[r²SCAN] amorphous Ga-Zn mixed oxide with a molar Ga-to-Zn ratio of 1:5, Zn atom (bonded to 4 O; 3.03 Å from the defect) at interstitial H (charge +1; as a hydroxyl; nearest metals Zn at 2.5 Å, Zn at 2.5 Å, Zn at 2.6 Å, Zn at 2.8 Å and Zn at 2.9 Å) (remark: such values missed their lab check; a learned potential made the glass; includes a lasting rearrangement of the glass): ⁶⁷Zn NMR quadrupolar coupling parameter C_Q = 27.2 MHz, asymmetry ηQ of the quadrupole coupling tensor = 0.37
[LAK on r2SCAN geometries] amorphous InGaZnO_x (In/Ga/Zn molar ratio 5/1/6), Zn atom (bonded to 4 O; 3.60 Å from the defect) at interstitial H (charge +1; as a hydroxyl; nearest metals Ga at 2.6 Å, In at 2.7 Å, In at 2.8 Å, In at 2.9 Å and Zn at 3.3 Å) (remark: such values missed their lab check; a learned potential made the glass): ⁶⁷Zn NMR quadrupolar coupling parameter C_Q = -24.9 MHz
[LAK on r2SCAN geometries] amorphous In-Zn mixed oxide with a molar In-to-Zn ratio of 1:2, Zn atom (neighbours O at 1.98, 2.00 and 2.02 Å; H at 1.62 Å; nearest metal Zn at 2.80 Å; 1.62 Å from the defect) at an O vacancy holding two H (charge 0; as two H on metals; the missing O was bonded to 1 In and 3 Zn; nearest metals Zn at 1.8 Å, In at 1.8 Å, Zn at 2.2 Å, Zn at 2.7 Å and In at 3.2 Å) (remark: such values missed their lab check; a learned potential made the glass): ⁶⁷Zn NMR quadrupolar coupling parameter C_Q = 29.7 MHz, asymmetry ηQ of the quadrupole coupling tensor = 0.52
[HSE06 on r2SCAN geometries] amorphous InGaZnO_x (In/Ga/Zn molar ratio 1/1/4), Zn atom (bonded to 4 O; 3.78 Å from the defect) at an O vacancy holding one H (charge +1; as H on metal; the missing O was bonded to 1 In and 3 Zn; nearest metals Zn at 1.8 Å, Zn at 1.8 Å, Zn at 2.0 Å, In at 2.4 Å and Ga at 3.6 Å) (remark: such values missed their lab check; a learned potential made the glass): ⁶⁷Zn NMR quadrupolar coupling parameter C_Q = -23.3 MHz
[HSE06 on r2SCAN geometries] amorphous InGaZnO_x (In/Ga/Zn molar ratio 1/4/1), Zn atom (bonded to 5 O; to 4 O without the defect; 3.18 Å from the defect) at an O vacancy (charge +2; the missing O was bonded to 2 Ga and 1 Zn; nearest metals Ga at 2.1 Å, Ga at 2.4 Å, Ga at 2.8 Å, Ga at 3.0 Å and Zn at 3.2 Å) (remark: such values missed their lab check; a learned potential made the glass; the sign means little, as η is near 1): ⁶⁷Zn NMR quadrupolar coupling parameter C_Q = -31.5 MHz
[r²SCAN] amorphous Ga-Zn mixed oxide with a molar Ga-to-Zn ratio of 1:2, Zn atom (bonded to 4 O; 3.55 Å from the defect) at an O vacancy (charge 0; the missing O was bonded to 1 Ga and 2 Zn; nearest metals Zn at 1.6 Å, Zn at 1.6 Å, Ga at 1.6 Å, Zn at 3.3 Å and Zn at 3.4 Å) (remark: such values missed their lab check; a learned potential made the glass): ⁶⁷Zn NMR quadrupolar coupling parameter C_Q = -23.4 MHz, asymmetry ηQ of the quadrupole coupling tensor = 0.09
[LAK on r2SCAN geometries] amorphous In-Zn mixed oxide with a molar In-to-Zn ratio of 1:3, Zn atom (neighbours O at 1.96, 2.08, 2.09 and 2.22 Å; H at 1.88 Å; nearest metal Zn at 2.96 Å; 1.88 Å from the defect) at an O vacancy holding one H (charge +1; as H on metal; the missing O was bonded to 4 Zn; nearest metals Zn at 1.9 Å, Zn at 2.0 Å, Zn at 2.0 Å, Zn at 3.0 Å and Zn at 3.5 Å) (remark: such values missed their lab check; a learned potential made the glass): ⁶⁷Zn NMR quadrupolar coupling parameter C_Q = 13.5 MHz, asymmetry ηQ of the quadrupole coupling tensor = 0.69
[HSE06 on r2SCAN geometries] amorphous In-Ga-Zn oxide (In:Ga:Zn = 1:3:2), Zn atom (bonded to 5 O; to 4 O without the defect; 3.65 Å from the defect) at interstitial H (charge -1; as a hydroxyl; nearest metals Ga at 2.3 Å, Zn at 2.4 Å, Zn at 2.7 Å, In at 2.8 Å and Ga at 2.8 Å) (remark: such values missed their lab check; a learned potential made the glass; metals trap two of the electrons, and in HSE06 such forms are almost never as stable as charge +1; includes a lasting rearrangement of the glass): ⁶⁷Zn NMR quadrupolar coupling parameter C_Q = -26.7 MHz
[r²SCAN] amorphous In-Ga-Zn oxide (In:Ga:Zn = 1:1:2), Zn atom (bonded to 4 O; 3.39 Å from the defect) at an O vacancy holding two H (charge 0; as two H on metals; the missing O was bonded to 1 In, 1 Ga and 2 Zn; nearest metals In at 2.1 Å, Zn at 2.1 Å, Zn at 2.1 Å, Ga at 2.5 Å and Zn at 3.4 Å) (remark: such values missed their lab check; a learned potential made the glass): ⁶⁷Zn NMR quadrupolar coupling parameter C_Q = -27.3 MHz, asymmetry ηQ of the quadrupole coupling tensor = 0.69
[r²SCAN] amorphous Ga-Zn mixed oxide with a molar Ga-to-Zn ratio of 1:1, Zn atom (bonded to 5 O at 1.96 to 2.21 Å), defect-free quenched configuration #3 (remark: such values missed their lab check; a learned potential made the glass): ⁶⁷Zn NMR quadrupolar coupling parameter C_Q = -12.9 MHz, asymmetry ηQ of the quadrupole coupling tensor = 0.69
[LAK on r2SCAN geometries] amorphous InGaZnO_x (In/Ga/Zn molar ratio 1/3/6), Zn atom (bonded to 4 O; 3.71 Å from the defect) at an O vacancy holding one H (charge -1; as H on metal; the missing O was bonded to 1 In, 1 Ga and 2 Zn; nearest metals Zn at 1.6 Å, Zn at 1.8 Å, Ga at 2.2 Å, In at 2.3 Å and Zn at 2.6 Å) (remark: such values missed their lab check; a learned potential made the glass; it may ionize in a larger cell; metals trap two of the electrons, and in HSE06 such forms are almost never as stable as charge +1): ⁶⁷Zn NMR quadrupolar coupling parameter C_Q = 22.0 MHz
[HSE06 on r2SCAN geometries] amorphous In-Zn mixed oxide with a molar In-to-Zn ratio of 1:5, Zn atom (bonded to 4 O; 2.72 Å from the defect) at an O vacancy holding one H (charge +1; as H on metal; the missing O was bonded to 1 In and 3 Zn; nearest metals Zn at 2.0 Å, Zn at 2.2 Å, In at 2.6 Å, Zn at 2.7 Å and Zn at 3.2 Å) (remark: such values missed their lab check; a learned potential made the glass): ⁶⁷Zn NMR quadrupolar coupling parameter C_Q = 37.3 MHz
[LAK on r2SCAN geometries] amorphous Ga-Zn mixed oxide with a molar Ga-to-Zn ratio of 2:1, Zn atom (neighbours O at 1.91, 1.94, 1.98 and 2.15 Å; nearest metal Zn at 2.89 Å; 2.56 Å from the defect) at interstitial H (charge +1; as a hydroxyl; nearest metals Ga at 2.3 Å, Zn at 2.6 Å, Zn at 2.6 Å, Ga at 3.1 Å and Zn at 3.1 Å) (remark: such values missed their lab check; a learned potential made the glass): ⁶⁷Zn NMR quadrupolar coupling parameter C_Q = 29.9 MHz, asymmetry ηQ of the quadrupole coupling tensor = 0.29
[HSE06 on r2SCAN geometries] amorphous In-Zn mixed oxide with a molar In-to-Zn ratio of 2:1, Zn atom (bonded to 4 O; 2.43 Å from the defect) at interstitial H (charge +1; as a hydroxyl; nearest metals Zn at 2.4 Å, In at 2.6 Å, In at 2.7 Å, In at 2.7 Å and Zn at 3.0 Å) (remark: such values missed their lab check; a learned potential made the glass; includes a lasting rearrangement of the glass): ⁶⁷Zn NMR quadrupolar coupling parameter C_Q = -14.9 MHz
[LAK on r2SCAN geometries] amorphous InGaZnO_x (In/Ga/Zn molar ratio 2/3/1), Zn atom (bonded to 4 O; 2.96 Å from the defect) at an O vacancy (charge +2; the missing O was bonded to 1 In and 2 Ga; nearest metals Ga at 2.2 Å, In at 2.2 Å, Ga at 2.8 Å, Zn at 3.0 Å and In at 3.1 Å) (remark: such values missed their lab check; a learned potential made the glass): ⁶⁷Zn NMR quadrupolar coupling parameter C_Q = -11.2 MHz
[LAK on r2SCAN geometries] amorphous InGaZnO_x (In/Ga/Zn molar ratio 3/1/1), Zn atom (neighbours O at 1.89, 1.95, 2.02 and 2.06 Å; nearest metal In at 3.03 Å; 2.35 Å from the defect) at interstitial H (charge +1; as a hydroxyl; nearest metals Zn at 2.4 Å, Zn at 2.4 Å, In at 2.7 Å, In at 2.9 Å and Ga at 3.0 Å) (remark: such values missed their lab check; a learned potential made the glass): ⁶⁷Zn NMR quadrupolar coupling parameter C_Q = 32.0 MHz, asymmetry ηQ of the quadrupole coupling tensor = 0.08